First-principles data

## CaYO2Cl [C2/m], (010) facet, 3.9 Å thin film
DFT-r2SCAN results
electron affinity (EA): 1.6 eV

## TaMoO4 [I41md], (100) facet, 3.4 Å thin film
PET-OMat-S (machine-learned potential) results
specific surface energy: 1.3 J m⁻²

## Sc3NiAl3Si2 [P-62m], (10-10) surface, 11.3 Å film
DFT-r2SCAN results
specific surface energy: 1.4 J m⁻²

## HfTiV2Ge2 [I4mm], Ta substituting for V, 1 in 10
DFT-r2SCAN results
a: 3.668 Å
c: 14.21 Å
mean distance between the dopant and its 8 nearest neighbours: 2.676 Å
relative change in mean atomic volume: 1.144 %